First-principles data

r2SCAN+rVV10 predicts that the hexagonal WS₂(0001)/trigonal SiO₂(10-10) interface has an interface dipole of -0.306 eV.

r2SCAN+rVV10 with HSE06 band edges gives perovskite KTaO₃(100) covered by cubic GaAs(100), fit 2 a valence offset (film less substrate) of 3.67 eV and a conduction offset (film less substrate) of 1.55 eV.

r2SCAN+rVV10 with HSE06 band edges gives cubic InP(110) covered by cubic BaZrO₃(110) a valence offset (film less substrate) of -2.57 eV and a conduction offset (film less substrate) of 0.730 eV.

r2SCAN+rVV10 gives the cubic ZnSe(110)/sillenite Bi₁₂SiO₂₀(110) interface a work of separation of 0.483 J/m², a shortest distance across of 1.92 Å and an interface dipole of 0.812 eV.

DFT (r2SCAN) predicts that aluminum oxyfluoride in Pmmn has a bulk modulus of 67 GPa.

r2SCAN+rVV10 with HSE06 band edges gives 1L-PtSe₂/1L-WSi₂N₄ an electron barrier from the lower sheet into the upper of -1.12 eV.

r2SCAN+rVV10 predicts that the cubic V₃Sn(111)/hexagonal CdS(10-10) interface, fit 2 (remark: this method failed a lab check: work of separation) has a work of separation of 2.27 J/m².

r2SCAN+rVV10 gives Fm-3m CaS(100) on Fm-3m SrO(100) a work of separation of 0.450 J/m², a shortest distance across of 2.30 Å and an interface dipole of 0.976 eV.

r2SCAN+rVV10 gives the monoclinic TaTe₂(20-1)/α-W(100) interface a work of separation of 2.28 J/m², a shortest distance across of 2.74 Å and a contact potential of 0.550 eV.

r2SCAN+rVV10 with HSE06 band edges gives cubic CdF₂(110) covered by cubic AlSb(110) a valence offset (film less substrate) of 5.20 eV and a conduction offset (film less substrate) of 1.53 eV.

r2SCAN+rVV10 predicts that the C15 YRh₂(111)/hcp Lu(0001) interface has a work of separation of 3.40 J/m², a shortest distance across of 2.49 Å and a contact potential of -0.228 eV.

r2SCAN+rVV10 gives P21/c Co2Al9(001) on Pm-3m LaPd3(100), fit 2 a work of separation of 4.67 J/m², a shortest distance across of 2.53 Å and a contact potential of -0.768 eV.

HSE06 with spin–orbit coupling gives the Ge/ZnSSe (Se fraction 0.8125) heterojunction, strained to Ge (110) (remark: this method failed a lab check: barrier for electrons) an electron barrier from the first layer into the second of 0.0259 eV.

HSE06 with spin–orbit coupling gives the AlAs₀.₁₈₇₅P₀.₁₈₇₅Sb₀.₆₂₅/InAlAs (In fraction 0.3125) heterojunction, strained to InP (110) an electron barrier from the first layer into the second of -0.0759 eV, a hole barrier from the first layer into the second of 0.382 eV, a calculated first layer's gap of 1.33 eV and a calculated second layer's gap of 1.63 eV.

r2SCAN+rVV10 with HSE06 band edges gives P63/mmc Tl(0001) on F-43m TiCoSb(100) (remark: this method failed a lab check: a barrier's change between two metals on one substrate) an electron barrier of 0.575 eV and a hole barrier of 0.825 eV.

r2SCAN+rVV10 predicts that the tetragonal Sn(100)/hexagonal Nb₂GaC(0001) interface, fit 2 has a work of separation of 3.22 J/m², a shortest distance across of 2.87 Å and a contact potential of -0.613 eV.

r2SCAN+rVV10 predicts that 1L-PdSe₂/1L-MoTeS has a binding energy of 16.3 meV/Å², a spacing of 3.21 Å and an interface dipole of -0.101 eV.

r2SCAN+rVV10 gives the orthorhombic CaB₂O₄(101)/cubic CaTe(100) interface a work of separation of 0.520 J/m², a shortest distance across of 2.27 Å and an interface dipole of 0.168 eV.

r2SCAN+rVV10 gives the tetragonal Sn(110)/cubic TaN(100) interface a work of separation of 1.40 J/m², a shortest distance across of 2.92 Å and a contact potential of 1.42 eV.

r2SCAN+rVV10 with HSE06 band edges gives Fddd TiSi2(111) on P21/c HfO2(11-1) (remark: this method failed a lab check: a barrier's change between two metals on one substrate) an electron barrier of 1.34 eV and a hole barrier of 4.33 eV.

DFT (r2SCAN) predicts that HfSnO₄ in Cmmm has a formation energy of -2.8 eV per atom.

r2SCAN+rVV10 gives the cubic HfW₂(100)/cubic MnSe(100) interface (remark: this method failed a lab check: work of separation) a work of separation of 3.19 J/m².

r2SCAN with HSE06 band edges gives W on BP(001) (remark: this method failed a lab check: a barrier's change between two contacts on one III–V crystal; this method failed a lab check: a barrier's change between two nitrides or other such compounds on Si or Ge) an electron barrier of 1.58 eV and a hole barrier of 0.370 eV.

DFT (r2SCAN) predicts that GaTaO₄ deposited on 4H-SiC (remark: a learned potential made the glass) has an insulator density of 5.92 g/cm³ and an insulator's optical permittivity of 3.50.

r2SCAN+rVV10 with HSE06 band edges predicts that trigonal CaMg₂Sb₂(0001) covered by cubic MgAl₂O₄(100) has a valence offset (film less substrate) of -5.07 eV and a conduction offset (film less substrate) of 1.02 eV.

r2SCAN+rVV10 with HSE06 band edges gives the hexagonal Ti₂AlC(0001)/orthorhombic In₄Te₃(010) contact (remark: this method failed a lab check: a barrier's change between two metals on one substrate) an electron barrier of 0.566 eV and a hole barrier of -0.0998 eV.

r2SCAN+rVV10 gives the tetragonal Ti₄O₅(001)/tetragonal Sr₄P₂O(001) interface (remark: this method failed a lab check: work of separation) a work of separation of 1.37 J/m².

DFT (r2SCAN) gives Hf₅Ga₂C₃ in R-3m a density of 11.45 g/cm³, an energy above competing phases of 9 meV/atom, a cohesive energy of 6.94 eV/atom and a states at Fermi level of 0.23 per eV per atom.

HSE06 with spin-orbit coupling where it matters, over all directions predicts that BaGeS3 in P21/c has a mean electron effective mass of 0.97 electron masses.

r2SCAN+rVV10 with HSE06 band edges gives R-3m GeSb2Te4(0001) on I4/mcm TlInTe2(100) a valence offset (film less substrate) of 0.887 eV and a conduction offset (film less substrate) of 0.202 eV.

r2SCAN+rVV10 gives the orthorhombic ScAlN₂(010) [wurtzite (10-10)]/orthorhombic Ag₂SeO₄(011) interface a work of separation of 1.88 J/m², a shortest distance across of 2.10 Å and an interface dipole of -1.44 eV.

r2SCAN+rVV10 gives Fd-3m C(110) on P3121 GeO2(10-11) a shortest distance across of 1.35 Å.